Simulation summary

Compound & Symmetry & Case & Theory & Remark & Mean in-plane stress σ$_{∥}$ (positive = tensile) [GPa] \\
\hline
Hf$_{3}$Ti$_{3}$N$_{4}$O$_{6}$ & Cm, #8 & under biaxial strain of +2.4% in the (001) plane, other dimensions fixed & DFT-r2SCAN & - & 10.61 \\
lithium indium telluride LiInTe$_{2}$ & R3m, #160 & under biaxial strain of +2% in the (0001) plane, other dimensions fixed & DFT-PBE & - & 1.176 \\
YScSi$_{2}$O$_{7}$ & C2, #5 & under biaxial strain of +2% in the (010) plane & DFT-PBEsol & - & 5.155 \\
Pt2ZnAg & P4/mmm & -1% biaxial strain in the (001) plane & DFT-PBEsol & - & -2.011 \\
tantalum vanadium nitride TaVN$_{2}$ & P-6m2, #187 & under biaxial strain of +2.4% in the (10-10) plane & DFT-PBE & - & 16.74 \\
TaW2SnSe3S5 & P3m1 & +2.4% biaxial strain in the (0001) plane, other dimensions held & PBE+D3(BJ) & - & 4.125 \\
Ga3AsSb2 & I-4m2 & +3% biaxial strain in the (001) plane & DFT (LDA) & - & 2.618 \\
B2Ir2Zn & #139 & (001) biaxial strain, ε = -3.6% & revPBE & - & -10.03 \\
KBiHf2O6 & Amm2 & +4.5% biaxial strain in the (001) plane & DFT-PBE & - & 11.34 \\
α-Ga$_{2}$O$_{3}$ & - & under biaxial strain of -1.5% in the (11-20) plane, other dimensions fixed & DFT-PBE & - & -7.235 \\
Ge3Si3N8 & R3 & -2.4% biaxial strain in the (0001) plane & DFT-PBEsol & - & -12.75 \\
cuprite (Cu$_{2}$O) & - & under biaxial strain of +1.2% in the (001) plane & DFT-PBEsol & doubtful & 0.787 \\